Simulation summary

We ran PBE+D3(BJ) on the (11-20) surface of LiInTe2 (space group P3m1) (4.6 Å film) and found that its ionisation energy is 5.66 eV.